DFT results

PBEsol ΔSCF on r2SCAN+rVV10 geometries predicts that a Hf atom (bonded to 4 N, and to O of the surface) of intact adsorbed Hf(NEtMe)4 on hydroxylated m-HfO2(-111) with 2.3 terminal OH, 2.3 bridging OH and 2.3 H2O per nm² (surface coverage 0.76 nm⁻²) (remark: not checked against measurements; at best metastable, as a reacted form is lower; a bond of the surface opens; less sure for a transition metal in a compound) has a Hf 4f7/2 XPS chemical shift vs. Hf bonded to 4 N in TEMAHf vapor of -0.02 eV.